DFT results

- Sc₂ZnGe₂ in P4/mbm, no. 127: r2SCAN first-neighbor distance r(Ge–Ge) 2.45 Å, first-neighbor distance r(Zn–Ge) 2.64 Å, first-neighbor distance r(Sc–Ge) 2.73 Å
- GdHIBr in P6₃mc, no. 186: r²SCAN+rVV10 first-neighbor distance r(Gd–H) 2.28 Å, first-neighbor distance r(Gd–Br) 2.96 Å, first-neighbor distance r(H–I) 3.11 Å
- Li₂U₄W₄O₂₅ in C2/c, no. 15: r2SCAN first-neighbor distance r(W–O) 1.71 Å, first-neighbor distance r(U–O) 1.80 Å, first-neighbor distance r(Li–O) 1.98 Å
- CsAgMnCl4 in P21/m: r²SCAN+U+rVV10 first-neighbor distance r(Mn–Cl) 2.33 Å, first-neighbor distance r(Ag–Cl) 2.56 Å, first-neighbor distance r(Cs–Cl) 3.33 Å
- MgFeF5 in P21/c: r²SCAN+U first-neighbor distance r(Fe–F) 1.86 Å, first-neighbor distance r(Mg–F) 1.93 Å
- NiSi in Pmmn, no. 59: r2SCAN first-neighbor distance r(Ni–Si) 2.33 Å
- Mn₃Ni₁₂Cu in P4/mmm, no. 123: r2SCAN first-neighbor distance r(Ni–Cu) 2.48 Å, first-neighbor distance r(Ni–Ni) 2.48 Å, first-neighbor distance r(Mn–Ni) 2.50 Å
- La₄GeSiSe₂ in Imma, no. 74: r²SCAN+rVV10 first-neighbor distance r(La–Si) 3.05 Å, first-neighbor distance r(La–Ge) 3.06 Å, first-neighbor distance r(La–Se) 3.14 Å
- Tl₃Ce₂YS₆ in C2/m, no. 12: r²SCAN+rVV10 first-neighbor distance r(Y–S) 2.76 Å, first-neighbor distance r(Ce–S) 2.85 Å, first-neighbor distance r(Tl–S) 3.21 Å
- CaLaGe2 in Amm2: r2SCAN first-neighbor distance r(Ge–Ge) 2.65 Å, first-neighbor distance r(Ca–Ge) 3.13 Å, first-neighbor distance r(La–Ge) 3.14 Å
- Li₂CaUCl₈ in P-1, no. 2: r²SCAN+U first-neighbor distance r(Li–Cl) 2.33 Å, first-neighbor distance r(U–Cl) 2.59 Å, first-neighbor distance r(Ca–Cl) 2.68 Å
- LaNiF₅ in C2/c, no. 15: r²SCAN+U first-neighbor distance r(Ni–F) 1.96 Å, first-neighbor distance r(La–F) 2.28 Å
- Ni₃InSnS₂ in R-3m, no. 166: r2SCAN first-neighbor distance r(Ni–S) 2.17 Å, first-neighbor distance r(Ni–Sn) 2.70 Å, first-neighbor distance r(Ni–In) 2.72 Å
- RbNa₃(NO₃)₄ in R32, no. 155: r2SCAN first-neighbor distance r(N–O) 1.25 Å, first-neighbor distance r(Na–O) 2.32 Å, first-neighbor distance r(Rb–O) 2.79 Å
- C₅H₉BCl₃CuNO₃ in Cc, no. 9: r²SCAN+rVV10 first-neighbor distance r(H–O) 0.97 Å, first-neighbor distance r(N–H) 1.03 Å, first-neighbor distance r(H–C) 1.08 Å, first-neighbor distance r(B–O) 1.35 Å, first-neighbor distance r(C–C) 1.38 Å, first-neighbor distance r(Cu–O) 1.98 Å
- LiGdNiSn in F-43m, no. 216: r2SCAN first-neighbor distance r(Gd–Ni) 2.84 Å, first-neighbor distance r(Li–Gd) 2.84 Å, first-neighbor distance r(Li–Sn) 2.84 Å
- Ba₃Sr₂Pd₂ in C2/m, no. 12: r2SCAN first-neighbor distance r(Sr–Pd) 3.09 Å, first-neighbor distance r(Ba–Pd) 3.20 Å
- Sb2TeS2 in R-3m: r²SCAN+rVV10 first-neighbor distance r(Sb–S) 2.69 Å, first-neighbor distance r(Sb–Te) 3.13 Å
- Ca8N4S in F-43m: r2SCAN first-neighbor distance r(Ca–N) 2.46 Å, first-neighbor distance r(Ca–S) 2.64 Å
- Ca₂NiZn₂ in Ibam, no. 72: r2SCAN first-neighbor distance r(Ni–Zn) 2.38 Å, first-neighbor distance r(Ca–Ni) 2.98 Å
- Na₂NpI₈ in C2/m, no. 12: r²SCAN+rVV10 first-neighbor distance r(Np–I) 2.98 Å, first-neighbor distance r(I–I) 3.12 Å, first-neighbor distance r(Na–I) 3.17 Å
- Zr₂GaSb in P2₁/m, no. 11: r2SCAN first-neighbor distance r(Zr–Ga) 2.71 Å, first-neighbor distance r(Ga–Sb) 2.79 Å
- Au₁₂Ge in Im-3, no. 204: r2SCAN first-neighbor distance r(Au–Ge) 2.82 Å
- Fe₃Pt₄Ag in P4/mmm, no. 123: r2SCAN first-neighbor distance r(Fe–Pt) 2.63 Å, first-neighbor distance r(Ag–Ag) 2.76 Å
- SrIr5Zn7 in Imm2: r2SCAN first-neighbor distance r(Ir–Zn) 2.55 Å, first-neighbor distance r(Zn–Zn) 2.71 Å, first-neighbor distance r(Sr–Zn) 2.91 Å
- ZrTi₂Ge in Cmcm, no. 63: r2SCAN first-neighbor distance r(Ti–Ge) 2.62 Å, first-neighbor distance r(Zr–Ge) 2.81 Å
- SrIn2Al2 in I4/mmm: r2SCAN first-neighbor distance r(Al–Al) 2.56 Å, first-neighbor distance r(In–Al) 2.84 Å, first-neighbor distance r(Sr–Al) 3.58 Å
- Ag5Se2F2 in C2/m: r2SCAN first-neighbor distance r(Ag–F) 2.21 Å, first-neighbor distance r(Ag–Se) 2.54 Å
- MnPa₂S₅ in Pbam, no. 55: r2SCAN first-neighbor distance r(Mn–S) 2.51 Å, first-neighbor distance r(Pa–S) 2.78 Å
- Ni3Sn-type LaAl₃ in P6₃/mmc, no. 194: r2SCAN first-neighbor distance r(Al–Al) 2.75 Å, first-neighbor distance r(La–Al) 3.24 Å
- AgSbSe₂ in Cm, no. 8: r²SCAN+rVV10 first-neighbor distance r(Sb–Se) 2.53 Å, first-neighbor distance r(Ag–Se) 2.70 Å
- Y₃AuZn in Cmcm, no. 63: r2SCAN first-neighbor distance r(Y–Zn) 3.03 Å, first-neighbor distance r(Y–Au) 3.06 Å